First-principles data

## Co_Al at the Σ3 (111)[1-10] STGB in CsCl-type RuAl, one solute atom per 0.62 nm²
RPBE results
remark: not checked against measurements
energy change on moving the solute from a substitutional site in bulk RuAl to the most stable segregation site: -0.21 eV